First-principles data

We ran HSE on ZrAuZn<sub>4</sub> (P6/mmm, no. 191) and found that its volume is 16.3 A^3/atom.